- CuVF$_{6}$ in No. 14: HSE06 E$_{g}$^HSE06 1.50 eV
- Na$_{2}$ZnO$_{2}$ in No. 15: r2SCAN+U volume per atom 13 Å3/atom
- MgTi3CN3 in Pm-3m: r²SCAN shear modulus 210 GPa, Young's modulus 497 GPa
- Sc$_{2}$Co$_{3}$Al in No. 194: r²SCAN volume per atom 15 Å3/atom
- Al2AsTe in R-3m: r²SCAN net magnetization 0.0 μB per atom
- CaFe2F6 in C2/m: r2SCAN+U (remark: the magnetic order is undecided) net magnetization 0.9 μB per atom
- LiTbO$_{2}$ in No. 62: HSE06 crystallographic density D$_{x}$ 6.54 g/cm3, energy above the lowest-energy combination of other phases -3 meV atom⁻¹
- CsAcO$_{2}$ in No. 166: r2SCAN+rVV10 ΔH$_{f}$ -2.8 eV per atom
- NpPt$_{2}$Ge$_{2}$ in No. 64: r²SCAN net magnetization 0.0 μB per atom
- Sc$_{3}$CBi in No. 221: PBE volume per atom 19 Å3/atom
- Ba$_{3}$Co$_{3}$O$_{8}$ in No. 11: r2SCAN+U theoretical direct band gap 1.24 eV
- Rb$_{4}$K$_{2}$Kr$_{3}$Te$_{3}$ in No. 139: r²SCAN theoretical energy gap 2.8 eV